Calculated properties

A neutral native Pt interstitial (Pt_{i}) in Pt5Zn4Zr [P4/mmm, tetragonal] (40-atom cell, from the pure elements) was studied in r2SCAN+rVV10+SOC (remark: doubtful: it includes the strain energy of another functional's geometry), where its ΔEf equals 4.01 eV.
A neutral vacant Sb site (Va_{Sb}) (next to 4 Ga) in As2Ga4InSb3 [Cm, monoclinic] (30-atom cell, from the pure elements) was studied in PBEsol (remark: doubtful), where its ΔEf equals 2.86 eV.
Within optB88-vdW, a neutral O vacancy (4-fold site) in Hf3SiO8 [P-43m] (48-atom cell, from the pure elements) (remark: doubtful: it includes the strain energy of another functional's geometry) is found to have a ΔEf of 6.27 eV.
A neutral Xe interstitial (Xe_{i}) in alpha-Bi2O5Se (32-atom cell, from the pure elements) was studied in PET-OMat-S+D3(BJ) (machine-learned potential), where its ΔEf equals 3.43 eV.
Within r2SCAN, a neutral vacant Cu site (Va_{Cu}) in AgCu2GaS4 [Pmn2_1, orthorhombic] (32-atom cell, from the pure elements) is found to have a ΔEf of 2.13 eV.
A neutral vacant Si site (Va_{Si}) in AlBeClNa4O12Si4 [I-4, tetragonal] (46-atom cell, from the pure elements) was studied in SevenNet-0 (machine-learned potential), where its ΔEf equals 15.09 eV.
Within MS-PBEl, a neutral vacant Ge site (Va_{Ge}) (site 5 of 11) in Ge11Sn [Pm, monoclinic] (24-atom cell, Sn-rich) (remark: doubtful: it includes the strain energy of another functional's geometry) is found to have a ΔEf of 2.61 eV.
Within r2SCAN+rVV10, a neutral Y-on-Sb antisite (Y_{Sb}) in K2SbTe4Y [P2/m, monoclinic] (32-atom cell, from the pure elements) is found to have a ΔEf of -4.29 eV.
Within r2SCAN, a neutral Au-on-Pd antisite in Ba3Pd4Au4 [I-42m] (33-atom cell, from the pure elements) (remark: doubtful: it includes the strain energy of another functional's geometry) is found to have a ΔEf of -0.02 eV.
A neutral vacant O site (Va_{O}) (site 2 of 8) in Cd3Ga2HfO8 [Cm, monoclinic] (28-atom cell, from the pure elements) was studied in HSE06, where its ΔEf equals 5.09 eV.
A neutral vacant Cs site (Va_{Cs}) in CsPS3 [Immm, orthorhombic] (40-atom cell, from the pure elements) was studied in HSE06 (remark: doubtful: it includes the strain energy of another functional's geometry), where its ΔEf equals 4.70 eV.
Within r2SCAN+D3(BJ), a neutral vacant Hf site (Va_{Hf}) in HfSbSe4 [C2/m, monoclinic] (36-atom cell, from the pure elements) is found to have a ΔEf of 7.62 eV.
A neutral Mo vacancy (next to 3 S and 3 Se) in Mo2SSe2Te [P3m1] (24-atom cell, from the pure elements) was studied in SevenNet-0 (machine-learned potential) (remark: doubtful: it includes the strain energy of another functional's geometry), where its ΔEf equals 4.19 eV.
Within PET-OMat-S (machine-learned potential), a neutral N interstitial (N_{i}) in Ge2Ti3Zr [I4mm, tetragonal] (30-atom cell, from the pure elements) is found to have a ΔEf of -0.75 eV.
Within PBEsol, a neutral H interstitial (H_{i}) in K2O4Zn3 [C2/c, monoclinic] (36-atom cell, from the pure elements) is found to have a ΔEf of 0.92 eV.
Within PBEsol, a neutral Ga vacancy in InGaAl2N4 [I-4] (32-atom cell, from the pure elements) is found to have a ΔEf of 7.21 eV.
A neutral vacant Pd site (Va_{Pd}) in Au7Pd [Fm-3m, cubic] (32-atom cell, Pd-rich) was studied in PBEsol, where its ΔEf equals 1.09 eV.
A neutral Al vacancy in Zr2AgAl [P4/mmm] (32-atom cell, from the pure elements) was studied in PBEsol, where its ΔEf equals 2.97 eV.
A neutral vacant Pd site (Va_{Pd}) in CaPd2Sn [P6_3/mmc, hexagonal] (32-atom cell, from the pure elements) was studied in PBEsol, where its ΔEf equals 1.09 eV.
A neutral Ta-on-Cu antisite (Ta_{Cu}) in Au2CuTa [P4/mmm, tetragonal] (32-atom cell, from the pure elements) was studied in PBEsol, where its ΔEf equals 1.13 eV.
A neutral Sc-on-Ge antisite (Sc_{Ge}) in Ge2Sc5Te2 [Cmce, orthorhombic] (36-atom cell, from the pure elements) was studied in LDA (remark: doubtful: it includes the strain energy of another functional's geometry), where its ΔEf equals 3.38 eV.
A neutral vacant Cl site (Va_{Cl}) in cubic cesium manganese trichloride (40-atom cell, from the pure elements) was studied in PBEsol, where its ΔEf equals 3.78 eV.
Within r2SCAN+rVV10, a neutral Mo-on-Y antisite (Mo_{Y}) (site 1 of 2) in C3MoY3 [Cmcm, orthorhombic] (28-atom cell, from the pure elements) is found to have a ΔEf of 1.52 eV.
A neutral Ti-on-Sb antisite (next to 10 Ti) in Ti10ZnSb5 [C2] (32-atom cell, from the pure elements) was studied in r2SCAN+SOC (remark: doubtful: it includes the strain energy of another functional's geometry), where its ΔEf equals 2.03 eV.
A neutral O vacancy (next to 2 Fe and 1 Zr) in Fe2ZrO5 [Cmcm] (48-atom cell, from the pure elements) was studied in PBEsol (remark: doubtful), where its ΔEf equals 3.36 eV.
A neutral vacant Yb site (Va_{Yb}) in Bi2ClO4Yb [P4/mmm, tetragonal] (32-atom cell, from the pure elements) was studied in PBEsol, where its ΔEf equals 11.68 eV.
A neutral vacant Ti site (Va_{Ti}) in KLaO6Ti2 [P4/mmm, tetragonal] (40-atom cell, from the pure elements) was studied in MACE-MPA-0 (machine-learned potential), where its ΔEf equals 14.01 eV.
A neutral Sn vacancy in PbSn2SSe2 [I4/mmm] (30-atom cell, from the pure elements) was studied in LDA+SOC (remark: doubtful: it includes the strain energy of another functional's geometry), where its ΔEf equals 1.23 eV.
Within HSE06, a neutral Te-on-Pt antisite (next to 2 Ag and 4 Te) in Pt2AgTe3 [P-3m1] (36-atom cell, from the pure elements) (remark: doubtful: it includes the strain energy of another functional's geometry) is found to have a ΔEf of 1.72 eV.
Within r2SCAN+rVV10, a neutral Sb-on-Al antisite (Sb_{Al}) (next to 1 As and 3 Sb) in Al3As2InSb2 [R3m, rhombohedral] (32-atom cell, from the pure elements) (remark: doubtful) is found to have a ΔEf of 2.40 eV.
Within LDA, a neutral Pt vacancy (next to 1 S, 3 Se and 2 Te) in Pt4SSe5Te2 [Pm] (24-atom cell, from the pure elements) (remark: doubtful: it includes the strain energy of another functional's geometry) is found to have a ΔEf of 2.80 eV.
A neutral vacant Cu site (Va_{Cu}) in Cu3Pt [Pm-3m, cubic] (32-atom cell, Cu-rich) was studied in r2SCAN, where its ΔEf equals 1.39 eV.